Computed values

* ScGdS2I2 (space group Pmm2, #25): r2SCAN+rVV10 shifted to the HSE06 gap photon energy at which the direct absorption coefficient reaches 1 μm⁻¹ 3.15 eV, calculated absorption threshold measured from the band-gap energy 0.24 eV, photon energy at which the direct absorption coefficient reaches 10 μm⁻¹ 3.49 eV, optical absorption coefficient for vertical transitions at a wavelength of 589 nm 0.00 per μm, η_max of an ideal 0.5 μm thick solar cell (direct transitions only) 3.0 %
* InHg2RbF8 (space group P-1, #2): r2SCAN shifted to the HSE06 gap photon energy at which the direct absorption coefficient reaches 1 μm⁻¹ 4.56 eV, calculated absorption threshold measured from the band-gap energy 0.64 eV, photon energy at which the direct absorption coefficient reaches 10 μm⁻¹ 5.78 eV, optical absorption coefficient for vertical transitions at a wavelength of 589 nm 0.00 per μm, η_max of an ideal 0.5 μm thick solar cell (direct transitions only) 0.0 %
* Sn3PbBr8 (space group R-3m, #166): r2SCAN+rVV10 shifted to the HSE06 gap photon energy at which the direct absorption coefficient reaches 1 μm⁻¹ 3.00 eV, calculated absorption threshold measured from the band-gap energy 0.28 eV, photon energy at which the direct absorption coefficient reaches 10 μm⁻¹ 3.66 eV, optical absorption coefficient for vertical transitions at a wavelength of 589 nm 0.00 per μm, η_max of an ideal 0.5 μm thick solar cell (direct transitions only) 4.5 %
* SrBi2HfO6 (space group R3): r2SCAN shifted to the HSE06 gap photon energy at which the direct absorption coefficient reaches 1 μm⁻¹ 4.25 eV, calculated absorption threshold measured from the band-gap energy 0.07 eV, photon energy at which the direct absorption coefficient reaches 10 μm⁻¹ 4.30 eV, optical absorption coefficient for vertical transitions at a wavelength of 589 nm 0.00 per μm, η_max of an ideal 0.5 μm thick solar cell (direct transitions only) 0.0 %
* ULiRbCl5 (space group C2/c, #15): r2SCAN+U shifted to the HSE06 gap photon energy at which the direct absorption coefficient reaches 1 μm⁻¹ 3.12 eV, calculated absorption threshold measured from the band-gap energy 0.02 eV, photon energy at which the direct absorption coefficient reaches 10 μm⁻¹ 3.19 eV, optical absorption coefficient for vertical transitions at a wavelength of 589 nm 0.00 per μm, η_max of an ideal 0.5 μm thick solar cell (direct transitions only) 3.2 %
* TaTlH2Cl8 (space group P-1, #2): r2SCAN+rVV10 shifted to the HSE06 gap photon energy at which the direct absorption coefficient reaches 1 μm⁻¹ 3.56 eV, calculated absorption threshold measured from the band-gap energy 0.00 eV, photon energy at which the direct absorption coefficient reaches 10 μm⁻¹ 3.64 eV, optical absorption coefficient for vertical transitions at a wavelength of 589 nm 0.00 per μm, η_max of an ideal 0.5 μm thick solar cell (direct transitions only) 1.0 %
* cadmium metagermanate ilmenite (space group R-3, #148): r2SCAN shifted to the HSE06 gap photon energy at which the direct absorption coefficient reaches 1 μm⁻¹ 3.66 eV, calculated absorption threshold measured from the band-gap energy 0.30 eV, photon energy at which the direct absorption coefficient reaches 10 μm⁻¹ 4.58 eV, optical absorption coefficient for vertical transitions at a wavelength of 589 nm 0.00 per μm, η_max of an ideal 0.5 μm thick solar cell (direct transitions only) 0.7 %
* CaCs2H4 (space group I4/mmm, #139): r2SCAN shifted to the HSE06 gap photon energy at which the direct absorption coefficient reaches 1 μm⁻¹ 4.10 eV, calculated absorption threshold measured from the band-gap energy 0.02 eV, photon energy at which the direct absorption coefficient reaches 10 μm⁻¹ 4.79 eV, optical absorption coefficient for vertical transitions at a wavelength of 589 nm 0.00 per μm, η_max of an ideal 0.5 μm thick solar cell (direct transitions only) 0.0 %
* Ac4O2S3F2 (space group P-3m1, #164): r2SCAN shifted to the HSE06 gap photon energy at which the direct absorption coefficient reaches 1 μm⁻¹ 3.97 eV, calculated absorption threshold measured from the band-gap energy 0.06 eV, photon energy at which the direct absorption coefficient reaches 10 μm⁻¹ 4.79 eV, optical absorption coefficient for vertical transitions at a wavelength of 589 nm 0.00 per μm, η_max of an ideal 0.5 μm thick solar cell (direct transitions only) 0.0 %
* Co2MgSbO6 (space group R3, #146): r2SCAN+U shifted to the HSE06 gap photon energy at which the direct absorption coefficient reaches 1 μm⁻¹ 4.02 eV, calculated absorption threshold measured from the band-gap energy 0.09 eV, photon energy at which the direct absorption coefficient reaches 10 μm⁻¹ 4.12 eV, optical absorption coefficient for vertical transitions at a wavelength of 589 nm 0.00 per μm, η_max of an ideal 0.5 μm thick solar cell (direct transitions only) 0.0 %
* ordered Sr0.5Ca0.5CO3 (space group C2/c, #15): r2SCAN shifted to the HSE06 gap photon energy at which the direct absorption coefficient reaches 1 μm⁻¹ 7.42 eV, calculated absorption threshold measured from the band-gap energy 0.68 eV, photon energy at which the direct absorption coefficient reaches 10 μm⁻¹ 8.26 eV, optical absorption coefficient for vertical transitions at a wavelength of 589 nm 0.00 per μm, η_max of an ideal 0.5 μm thick solar cell (direct transitions only) 0.0 %
* LiH3Se2 (space group C2/m, #12): r2SCAN+rVV10 shifted to the HSE06 gap photon energy at which the direct absorption coefficient reaches 1 μm⁻¹ 4.32 eV, calculated absorption threshold measured from the band-gap energy 0.09 eV, photon energy at which the direct absorption coefficient reaches 10 μm⁻¹ 4.73 eV, optical absorption coefficient for vertical transitions at a wavelength of 589 nm 0.00 per μm, η_max of an ideal 0.5 μm thick solar cell (direct transitions only) 0.0 %
* Ca2BN2Cl (space group Pnma, #62): r2SCAN shifted to the HSE06 gap photon energy at which the direct absorption coefficient reaches 1 μm⁻¹ 5.13 eV, calculated absorption threshold measured from the band-gap energy 0.57 eV, photon energy at which the direct absorption coefficient reaches 10 μm⁻¹ 5.21 eV, optical absorption coefficient for vertical transitions at a wavelength of 589 nm 0.00 per μm, η_max of an ideal 0.5 μm thick solar cell (direct transitions only) 0.0 %
* YDy3Li4S8 (space group R-3m, #166): r2SCAN shifted to the HSE06 gap (remark: 4f levels left out) photon energy at which the direct absorption coefficient reaches 1 μm⁻¹ 3.84 eV, calculated absorption threshold measured from the band-gap energy 0.99 eV, photon energy at which the direct absorption coefficient reaches 10 μm⁻¹ 3.90 eV, optical absorption coefficient for vertical transitions at a wavelength of 589 nm 0.00 per μm, η_max of an ideal 0.5 μm thick solar cell (direct transitions only) 0.2 %
* TlFeCr2O8 (space group C2/m): r2SCAN+U shifted to the HSE06 gap photon energy at which the direct absorption coefficient reaches 1 μm⁻¹ 3.04 eV, calculated absorption threshold measured from the band-gap energy 0.08 eV, photon energy at which the direct absorption coefficient reaches 10 μm⁻¹ 3.25 eV, optical absorption coefficient for vertical transitions at a wavelength of 589 nm 0.00 per μm, η_max of an ideal 0.5 μm thick solar cell (direct transitions only) 4.2 %
* CsPaOSe2 (space group P21/m): r2SCAN+rVV10 shifted to the HSE06 gap photon energy at which the direct absorption coefficient reaches 1 μm⁻¹ 3.20 eV, calculated absorption threshold measured from the band-gap energy 0.12 eV, photon energy at which the direct absorption coefficient reaches 10 μm⁻¹ 3.29 eV, optical absorption coefficient for vertical transitions at a wavelength of 589 nm 0.00 per μm, η_max of an ideal 0.5 μm thick solar cell (direct transitions only) 2.9 %
* NiSO4·H2O (space group C2/c): r2SCAN+U shifted to the HSE06 gap photon energy at which the direct absorption coefficient reaches 1 μm⁻¹ 5.82 eV, calculated absorption threshold measured from the band-gap energy 0.16 eV, photon energy at which the direct absorption coefficient reaches 10 μm⁻¹ 6.44 eV, optical absorption coefficient for vertical transitions at a wavelength of 589 nm 0.00 per μm, η_max of an ideal 0.5 μm thick solar cell (direct transitions only) 0.0 %
* FrAlF4·2H2O (space group C2/c): r2SCAN shifted to the HSE06 gap photon energy at which the direct absorption coefficient reaches 1 μm⁻¹ 8.80 eV, calculated absorption threshold measured from the band-gap energy 0.55 eV, photon energy at which the direct absorption coefficient reaches 10 μm⁻¹ 9.42 eV, optical absorption coefficient for vertical transitions at a wavelength of 589 nm 0.00 per μm, η_max of an ideal 0.5 μm thick solar cell (direct transitions only) 0.0 %
* C8H6Br2O2 (space group P21/c, #14): r2SCAN+rVV10 shifted to the HSE06 gap photon energy at which the direct absorption coefficient reaches 1 μm⁻¹ 4.10 eV, calculated absorption threshold measured from the band-gap energy 0.09 eV, photon energy at which the direct absorption coefficient reaches 10 μm⁻¹ 4.27 eV, optical absorption coefficient for vertical transitions at a wavelength of 589 nm 0.00 per μm, η_max of an ideal 0.5 μm thick solar cell (direct transitions only) 0.0 %
* α-germanium(IV) nitride: r2SCAN shifted to the HSE06 gap photon energy at which the direct absorption coefficient reaches 1 μm⁻¹ 4.36 eV, calculated absorption threshold measured from the band-gap energy 0.56 eV, photon energy at which the direct absorption coefficient reaches 10 μm⁻¹ 5.47 eV, optical absorption coefficient for vertical transitions at a wavelength of 589 nm 0.00 per μm, η_max of an ideal 0.5 μm thick solar cell (direct transitions only) 0.0 %
* K3H2At3 (space group P-1, #2): r2SCAN shifted to the HSE06 gap with spin–orbit coupling photon energy at which the direct absorption coefficient reaches 1 μm⁻¹ 3.49 eV, calculated absorption threshold measured from the band-gap energy 0.02 eV, photon energy at which the direct absorption coefficient reaches 10 μm⁻¹ 4.45 eV, optical absorption coefficient for vertical transitions at a wavelength of 589 nm 0.00 per μm, η_max of an ideal 0.5 μm thick solar cell (direct transitions only) 1.3 %
* CaS3O10 (space group P21/c, #14): r2SCAN shifted to the HSE06 gap photon energy at which the direct absorption coefficient reaches 1 μm⁻¹ 7.74 eV, calculated absorption threshold measured from the band-gap energy 0.46 eV, photon energy at which the direct absorption coefficient reaches 10 μm⁻¹ 8.62 eV, optical absorption coefficient for vertical transitions at a wavelength of 589 nm 0.00 per μm, η_max of an ideal 0.5 μm thick solar cell (direct transitions only) 0.0 %
* LaCs3I6 (space group P42/m, #84): r2SCAN shifted to the HSE06 gap with spin–orbit coupling photon energy at which the direct absorption coefficient reaches 1 μm⁻¹ 4.01 eV, calculated absorption threshold measured from the band-gap energy 0.08 eV, photon energy at which the direct absorption coefficient reaches 10 μm⁻¹ 4.33 eV, optical absorption coefficient for vertical transitions at a wavelength of 589 nm 0.00 per μm, η_max of an ideal 0.5 μm thick solar cell (direct transitions only) 0.0 %
* C2H8ClNS (space group P21/c, #14): r2SCAN+rVV10 shifted to the HSE06 gap photon energy at which the direct absorption coefficient reaches 1 μm⁻¹ 6.00 eV, calculated absorption threshold measured from the band-gap energy 0.01 eV, photon energy at which the direct absorption coefficient reaches 10 μm⁻¹ 6.92 eV, optical absorption coefficient for vertical transitions at a wavelength of 589 nm 0.00 per μm, η_max of an ideal 0.5 μm thick solar cell (direct transitions only) 0.0 %